crystal  system  functional  remark  thermochemical threshold at 0 K [eV]
gas-phase ion-pair formation e⁻ + Al(OMe) → Al⁺ + OCH3⁻ + e⁻  -  PBE0-D3(BJ)//ωB97X-D3(BJ)  not checked against measurements  9.50
gas-phase dissociative electron attachment e⁻ + ScEtCl2 → ScCl2⁻ + C2H5  -  PBE0-D3(BJ)//ωB97X-D3(BJ)  not checked against measurements  1.40
the gas-phase dissociative ionization e⁻ + MoCl5(NHMe2) → MoCl5⁺ + HNMe2 + 2 e⁻  -  r²SCAN-D4//ωB97X-D3(BJ)  not checked against measurements  10.01
the gas-phase dissociative ionization e⁻ + RhMe(CO) → RhMe + CO⁺ + 2 e⁻  -  B2GP-PLYP-D3(BJ)//ωB97X-D3(BJ)  not checked against measurements; a ground state's spin is unsure  16.39
gas-phase dissociative electron attachment e⁻ + SiH(NMe2) → Si(NMe2)⁻ + H  -  ωB97M-V//ωB97X-D3(BJ)  not checked against measurements; a ground state's spin is unsure  3.21
gas-phase dissociative ionization e⁻ + MoMe(CO)2 → Mo(CO)2⁺ + CH3 + 2 e⁻  -  B2GP-PLYP-D3(BJ)//ωB97X-D3(BJ)  not checked against measurements  9.69
the gas-phase dissociative electron attachment e⁻ + Co(tBu-dad) → Co + tBu-dad⁻  tBu-dad: 1,4-di-tert-butyl-1,4-diazabutadiene  B2GP-PLYP-D3(BJ)//ωB97X-D3(BJ)  not checked against measurements; a ground state's spin is unsure  1.98
dissociative ionization of gaseous InCl₂(OH₂) to InCl₂⁺ + H₂O + 2e⁻ by electron impact  -  CCSD(T)//ωB97X-D3(BJ)  not checked against measurements  8.73
gas-phase DEA reaction TiOBr + e⁻ → TiBr⁻ + O  -  B2GP-PLYP-D3(BJ)//ωB97X-D3(BJ)  not checked against measurements  6.00
gas-phase dissociative ionization e⁻ + P(iPr)Cl2 → PCl2⁺ + iPr + 2 e⁻  -  r²SCAN-D4//ωB97X-D3(BJ)  not checked against measurements  11.16
O⁺ fragment ion production via e⁻ + IO₂ → IO + O⁺ + 2e⁻ in the gas phase  -  ωB97M-V//ωB97X-D3(BJ)  not checked against measurements  16.00
gas-phase dissociative electron attachment e⁻ + AsHEt → AsH⁻ + C2H5  -  CCSD(T)//ωB97X-D3(BJ)  not checked against measurements  1.31
gas-phase dissociative ionization e⁻ + Ir(EtCp)(cod) → Ir(EtCp) + cod⁺ + 2 e⁻  cod: 1,5-cyclooctadiene  PBE0-D3(BJ)//ωB97X-D3(BJ)  not checked against measurements  13.68
the gas-phase dissociative ionization e⁻ + InMe2(NC4H8) → InMe2⁺ + NC4H8 + 2 e⁻  ligand: pyrrolidino  PBE0-D3(BJ)//ωB97X-D3(BJ)  not checked against measurements  8.29
Cl⁺ fragment ion production via e⁻ + SiCl(NH₂) → Si(NH₂) + Cl⁺ + 2e⁻ in the gas phase  -  CCSD(T)//ωB97X-D3(BJ)  not checked against measurements  17.37
gas-phase dissociative electron attachment e⁻ + HfCl(OMe)3 → HfCl(OMe)2 + OCH3⁻  -  ωB97M-V//ωB97X-D3(BJ)  not checked against measurements  3.68
gas-phase ion-pair formation e⁻ + WO2(NMe2)2 → WO2(NMe2)⁻ + NMe2⁺ + e⁻  -  ωB97M-V//ωB97X-D3(BJ)  not checked against measurements; a ground state's spin is unsure; the ion is taken intact, though it has a lower isomer  10.81
reaction SbF₂Br(g) + e⁻ → SbF₂(g) + Br⁻(g)  -  ωB97M-V//ωB97X-D3(BJ)  not checked against measurements  -0.30
O⁺ fragment ion production via e⁻ + WOCl₃ → WCl₃ + O⁺ + 2e⁻ in the gas phase  -  CCSD(T)//ωB97X-D3(BJ)  not checked against measurements; some of this molecule's thresholds have a large triples correction  20.56
gas-phase ion-pair formation e⁻ + ZrCl4(NMe3) → ZrCl3(NMe3)⁺ + Cl⁻ + e⁻  -  ωB97M-V//ωB97X-D3(BJ)  not checked against measurements  6.90
O⁺ fragment ion production via e⁻ + CrOF₄ → CrF₄ + O⁺ + 2e⁻ in the gas phase  -  r²SCAN-D4//ωB97X-D3(BJ)  not checked against measurements  16.37
gas-phase dissociative ionization e⁻ + GeCl3(OPh) → GeCl2(OPh) + Cl⁺ + 2 e⁻  -  r²SCAN-D4//ωB97X-D3(BJ)  not checked against measurements  16.77
gas-phase dissociative electron attachment e⁻ + RhCp(C2Me2)(CO) → RhCp(CO)⁻ + MeC≡CMe  C2Me2: 2-butyne  PBE0-D3(BJ)//ωB97X-D3(BJ)  not checked against measurements  0.44
gas-phase dissociative electron attachment e⁻ + ZnEt(NH2) → Zn(NH2)⁻ + C2H5  -  PBE0-D3(BJ)//ωB97X-D3(BJ)  not checked against measurements  1.71
gas-phase dissociative ionization e⁻ + Mn(MeCp)(CO)2 → Mn(MeCp)(CO)⁺ + CO + 2 e⁻  -  r²SCAN-D4//ωB97X-D3(BJ)  not checked against measurements; a ground state's spin is unsure  8.06
the gas-phase dissociative electron attachment e⁻ + PhNO2 → C6H4NO2⁻ (SMILES O=[N+]([O-])c1[c]cccc1) + H  parent molecule: nitrobenzene  CCSD(T)//ωB97X-D3(BJ)  not checked against measurements  2.83
the gas-phase dissociative ionization e⁻ + InF2(NH2) → InF(NH2) + F⁺ + 2 e⁻  -  r²SCAN-D4//ωB97X-D3(BJ)  not checked against measurements  22.04
gas-phase dissociative electron attachment e⁻ + ZrF3(NMe2) → ZrF2(NMe2)⁻ + F  -  ωB97M-V//ωB97X-D3(BJ)  not checked against measurements  6.09
the gas-phase dissociative electron attachment e⁻ + NbCl5(OH2) → NbCl4(OH2)⁻ + Cl  -  PBE0-D3(BJ)//ωB97X-D3(BJ)  not checked against measurements  0.49
gas-phase dissociative ionization e⁻ + SiMe2(nPr) → SiMe2 + nPr⁺ (rearranged) + 2 e⁻  -  r²SCAN-D4//ωB97X-D3(BJ)  not checked against measurements  9.86
the gas-phase ion-pair formation e⁻ + HfCpH3 → HfCpH2⁺ + H⁻ + e⁻  -  CCSD(T)//ωB97X-D3(BJ)  not checked against measurements  9.00
gas-phase dissociative ionization e⁻ + SMe → CH3⁺ + S + 2 e⁻  parent molecule: methanethiyl radical  ωB97M-V//ωB97X-D3(BJ)  not checked against measurements  12.92